Ge6SSe3Te2 (P1), tellurium-site antimony (site 2 of 2), 1/8 substitution by DFT (PBEsol) => a-axis length 4.065 Å, cell length b 7.912 Å, lattice parameter c 8.908 Å, mean distance between the dopant and its 6 nearest neighbours 2.846 Å, atomic volume change ΔΩ/Ω0 -0.502 %
SiO2 (P1), oxygen-site carbon (site 3 of 8), 1/32 substitution by DFT (PBEsol) => M_tot per cell 2 μB, largest atomic spin magnetic moment 1.000 μB
In3Ti2Hf3 (P6_3/mcm), neutral hafnium on the titanium site, 32-site supercell by DFT (PBEsol) => electronic density of states near the Fermi level (within about 0.4 eV) 1.029 states/eV per atom
ordered Cd0.75Zn0.25S0.75Te0.25 (P3m1), (11-20)-oriented surface, t_film = 4.1 Å by DFT (PBEsol) => electron affinity (EA) 3.5 eV
HfSe (I4_1md), (100)-oriented surface, t_film = 10.6 Å by DFT (r2SCAN) => ionization potential (IP) 4.2 eV
In4N3As (P3m1), (11-20)-oriented surface, t_film = 9.2 Å by HISS => calculated VBM–CBM gap 0.3 eV
Ni2CoRu (P-6m2) by BEEF-vdW => electronic density of states near the Fermi level (within about 0.2 eV) 1.346 states/eV per atom, mean magnitude of the group velocity on the Fermi surface 2.524 10⁵ m/s, spin polarization ratio near the Fermi energy -36.25 %, largest atomic spin magnetic moment 1.763 μB
rock-salt MgSe (Fm-3m), selenium-site carbon, 1/27 substitution by hybrid DFT (HSE06) => M_tot per cell 2 μB, largest atomic spin magnetic moment 0.676 μB
InLiI4O12, iodine-site tin (site 2 of 2) in a sheet, 1/8 substitution by DFT (PBEsol) (remark: doubtful) => ionization potential (IP) 6.8 eV
Y2CoZn (Fm-3m), Ni substituting for Co, 1 in 8 by SG4 => electronic density of states near the Fermi level (within about 0.4 eV) 0.725 states/eV per atom
CsVS2 (C2/c), (001) surface, 10.3 Å film by DFT (PBEsol) => electron affinity (EA) 3.6 eV
Sr4AuGa (P4/mmm), (110) surface, 10.9 Å film by DFT (PBEsol) => calculated VBM–CBM gap 0.0 eV
AlScO3, thin (010)-oriented layer, ≈8-Å-thick layer with the outermost Sc substituted by Y, indices in the ordered crystal's lattice basis by SOGGA => ionization potential (IP) 4.8 eV
Sr3Zn2Sn4 (C2/m) by DFT (PBEsol) (remark: without LO-TO splitting) => highest Γ-point phonon frequency 167 1/cm
Mo3Se4 (R-3), molybdenum-site titanium, 1/12 substitution by vdW-DF-C09 (remark: doubtful: it includes the strain energy of another functional's geometry) => substitutional energy -1.4 eV
Ge4TeSe3 (Pm-3m) by SCAN (remark: doubtful: it includes the strain energy of another functional's geometry) => E_f -0.1 eV atom⁻¹